DFT results

* AgSrP (I4<sub>1</sub>md, #109): HSE06 hybrid DFT computed band gap 0.59 eV
* Ba2ZrReO6 (P4/mmm): r2SCAN meta-GGA density 7.67 g/cm³, cohesive energy 6.38 eV/atom
* corundum-type Ta<sub>2</sub>Mg<sub>4</sub>O<sub>9</sub> (P-3c1, #165): HSE06 hybrid DFT energy of formation -2.93 eV per atom
* HgB<sub>2</sub>O<sub>3</sub>F<sub>2</sub> (C2, #5): r²SCAN+rVV10 shear modulus 46 GPa, Young's modulus 119 GPa
* Cd8Mn5I26 (P-1): r²SCAN+rVV10 volume 36.4 Å³ per atom
* BeBCN<sub>3</sub> (P2<sub>1</sub>, #4): r2SCAN meta-GGA net moment 0.00 μB per atom
* Ca3PI3 (Pm-3m): HSE06 hybrid DFT computed band gap 2.10 eV
* NiRb<sub>2</sub>H<sub>6</sub> (Fm-3m, #225): HSE06 hybrid DFT computed least direct gap 4.61 eV
* MoScF<sub>6</sub> (P-6, #174): r2SCAN meta-GGA computed band gap 2.94 eV
* Ru<sub>2</sub>NaAs<sub>2</sub> (Pnma, #62): DFT (PBEsol) density 6.28 g/cm³, states at Fermi level 0.54 per eV per atom
* 3R-CrCuO<sub>2</sub>: DFT (PBE) net moment 0.00 μB per atom
* Co<sub>2</sub>NiSe<sub>2</sub> (I4/mmm, #139): r2SCAN meta-GGA volume 20.2 Å³ per atom
* Mn<sub>2</sub>CoF<sub>6</sub> (P-31m, #162), element: Mn: PBEsol+U+V mean U by linear response 5.47 eV, mean V to the ligands by linear response 0.87 eV, d share of the valence-band top by PBEsol+U+V 51 %
* Cu6TaVS8 (F-43m): r2SCAN meta-GGA volume 20.1 Å³ per atom
* Li4NpO5 (I4/m): r2SCAN meta-GGA shear modulus 59.4 GPa, Young's modulus 146 GPa
* Ti<sub>2</sub>NaS<sub>4</sub> (R-3m, #166): r2SCAN meta-GGA largest atomic moment 0.39 μB, magnetisation 0.09 T, size of the spin polarisation at Fermi level 89 %, lead of parallel spins over the best other order 0.0 meV per magnetic atom
* cubic Li<sub>2</sub>S: DFT (PBE) density 1.64 g/cm³, energy above competing phases -730 meV/atom, cohesive energy 3.45 eV/atom [experiment: density 1.64 g/cm³ (cubic, 298 K), cohesive energy 3.59 eV per atom (heats of formation)]
* ZrMn6Sn4P2 (P6/mmm): r2SCAN meta-GGA volume 18.0 Å³ per atom
* MgSi<sub>2</sub>O<sub>11</sub>S<sub>2</sub> (C2, #5): HSE06 hybrid DFT computed band gap 6.83 eV
* Mo<sub>13</sub>Ba<sub>4</sub>O<sub>14</sub>N<sub>7</sub> (R-3m, #166): r2SCAN meta-GGA computed band gap 0.00 eV
* PdPbF<sub>4</sub> (I4/mcm, #140): r2SCAN meta-GGA electronic permittivity by r2SCAN 3.51
* Co2(CO3)Br2 (C2): r²SCAN+rVV10 density 4.36 g/cm³, energy above competing phases 106 meV/atom, cohesive energy 4.67 eV/atom
* CsSrCl3 (P213): r2SCAN meta-GGA volume 38.4 Å³ per atom
* Ni<sub>2</sub>GeSi (P2<sub>1</sub>/m, #11): r2SCAN meta-GGA volume 12.6 Å³ per atom